Q: What does PBE+D3 give for monoclinic Ag$_{2}$P$_{2}$Te$_{5}$S in C2?
A: The V/N is 28.3 Å^3/atom.

Task: estimate the BLYP result for a neutral selenium antisite on the tellurium site ($\mathrm{Se_{Te}}$) in a sheet of InGaSeTe (supercell size: 36 atoms, reference: pure elements) (remark: doubtful: it includes the strain energy of another functional's geometry).
Answer: formation energy E$_{f}$ -0.80 eV